Calculations on trigonal tantalum telluride (Ta$_{3}$Te$_{2}$) [P$\bar{3}$m1, no. 164] with r2SCAN+D4 yield a net magnetic moment of 0.0 μB per atom.

With DFT-PBEsol, we obtain for γ-titanium monoaluminide a net magnetic moment of 0.0 μB per atom.

With DFT (r2SCAN), we obtain for Y6Bi17NbO36 [P1] a net magnetic moment of 0.0 μB per atom.

With hybrid DFT (HSE06), we obtain for orthorhombic praseodymium scandium oxide (remark: 4f moments left out) a net magnetic moment of 0.0 μB per atom.

With DFT (r2SCAN), we obtain for hexagonal cesium terbium sulfide (CsTbS$_{2}$) [P6$_{3}$/mmc, no. 194] (remark: 4f moments left out) a net magnetic moment of 0.0 μB per atom.

Calculations on tetragonal Y-Cu-Ag compound Y$_{2}$Cu$_{2}$Ag [P4/mbm, no. 127] with r2SCAN+rVV10 yield a net magnetic moment of 0.0 μB per atom.

Calculations on alpha-zinc metaphosphate with hybrid DFT (HSE06) yield a net magnetic moment of 0.0 μB per atom.

With r2SCAN+U, we obtain for SrV3O8 [C2/m] (remark: the magnetic order is undecided) a net magnetic moment of 0.1 μB per atom.

Calculations on orthorhombic Mn-Fe-Ga compound Mn$_{2}$Fe$_{3}$Ga$_{3}$ [Pmmm, no. 47] with DFT (r2SCAN) yield a net magnetic moment of 1.7 μB per atom.

Calculations on Dion–Jacobson layered perovskite rubidium calcium tantalate with DFT (r2SCAN) yield a net magnetic moment of 0.0 μB per atom.

With DFT (r2SCAN), we obtain for TbPt2Al [Pnma] (remark: 4f moments left out) a net magnetic moment of 0.0 μB per atom.

Calculations on triclinic Ga3 N3 O1 Zn1 [P1, no. 1] with DFT (r2SCAN) yield a net magnetic moment of 0.0 μB per atom.

Calculations on monoclinic Al1 N1 O2 Zn2 [Cc, no. 9] with DFT (r2SCAN) yield a net magnetic moment of 0.0 μB per atom.

With r2SCAN+rVV10, we obtain for Sr3SbP [P21/c] a net magnetic moment of 0.0 μB per atom.

Calculations on triclinic O32 Si7 Sn1 Sr16 [P1, no. 1] with r2SCAN0 yield a net magnetic moment of 0.0 μB per atom.

Calculations on tetragonal Th-Au compound Th$_{2}$Au [I4/mcm, no. 140] with r2SCAN+rVV10 yield a net magnetic moment of 0.0 μB per atom.